DFT results

Within r2SCAN shifted to the HSE06 gap, Li<sub>3</sub>AgZr<sub>2</sub>S<sub>6</sub> (lithium silver zirconium sulfide) (C2/m) is found to have a refractive index at 589 nm (along c) of 2.77, a refractive index at 589 nm (perpendicular to the bc plane) of 3.01 and a refractive index at 589 nm (along b) of 3.07.
Within r2SCAN+rVV10 shifted to the HSE06 gap, FrNiPS<sub>4</sub> (I4/mcm) is found to have a refractive index at 589 nm (across c) of 1.87 and a refractive index at 589 nm (along c) of 2.24.
Within r2SCAN+rVV10 shifted to the HSE06 gap, Ba<sub>4</sub>BiSbO (I4mm) is found to have a refractive index at 589 nm (across c) of 3.36 and a refractive index at 589 nm (along c) of 3.84.
Within r2SCAN+rVV10 shifted to the HSE06 gap, RbLiSrCl<sub>4</sub> (rubidium lithium strontium chloride) (P2<sub>1</sub>/m) is found to have a refractive index at 589 nm (along b) of 1.65, a refractive index at 589 nm (nearly perpendicular to the bc plane) of 1.66 and a refractive index at 589 nm (at 6° from c) of 1.67.
Na2TlAg3Br6 (C2/m) was studied in r2SCAN+rVV10 shifted to the HSE06 gap, where its refractive index at 589 nm (along b) equals 2.14, its refractive index at 589 nm (at 34° from a) equals 2.15 and its refractive index at 589 nm (at 46° from c) equals 2.18.
NaLiZn<sub>3</sub>O<sub>4</sub> (sodium lithium zinc oxide) (Cm) was studied in r2SCAN shifted to the HSE06 gap, where its refractive index at 589 nm (at 4° from c) equals 1.89, its refractive index at 589 nm (along b) equals 1.89 and its refractive index at 589 nm (nearly perpendicular to the bc plane) equals 1.92.
Within r2SCAN shifted to the HSE06 gap, Li<sub>4</sub>UO<sub>5</sub> (lithium uranium oxide) (I4/m) is found to have a refractive index at 589 nm (across c) of 2.03 and a refractive index at 589 nm (along c) of 1.94.
Within r2SCAN shifted to the HSE06 gap, SrCrHO2 (P4/mmm) is found to have a refractive index at 589 nm (across c) of 2.20 and a refractive index at 589 nm (along c) of 2.54.
Within r2SCAN shifted to the HSE06 gap, Li<sub>3</sub>SrOsN<sub>3</sub> (lithium strontium osmium nitride) (R-3) is found to have a refractive index at 589 nm (across c) of 2.73 and a refractive index at 589 nm (along c) of 2.75.
Within r2SCAN shifted to the HSE06 gap, NaNpW<sub>2</sub>O<sub>8</sub> (sodium neptunium tungsten oxide) (I-4) is found to have a refractive index at 589 nm (across c) of 2.29 and a refractive index at 589 nm (along c) of 2.19.
Within r2SCAN+rVV10 shifted to the HSE06 gap, Ra3PuSe7 (Imm2) is found to have a refractive index at 589 nm (along a) of 2.64, a refractive index at 589 nm (along b) of 2.13 and a refractive index at 589 nm (along c) of 2.49.
Within r2SCAN+rVV10 shifted to the HSE06 gap, C<sub>16</sub>H<sub>8</sub>O<sub>8</sub>Th (C2/c) is found to have a refractive index at 589 nm (along b) of 1.64, a refractive index at 589 nm (nearly perpendicular to the bc plane) of 1.78 and a refractive index at 589 nm (at 8° from c) of 1.85.